When free-standing hexagonal BN monolayer with one B atom replaced by Zr is calculated with HSE06 (remark: the conduction band edge is a weakly bound state; such values missed their lab check), the trap depth Ec − Et (0/+) is 3.60 eV.